First-principles data

We ran DFT-r2SCAN on O substituting for F (5-fold site) in Fr2CuF5 (P4/mmm) (20% O) (remark: doubtful: the k-mesh, or the interpolation on it, may be too coarse) and found that its total magnetic moment per cell is 2.338 μ_B and its maximum local spin moment is 0.936 μ_B.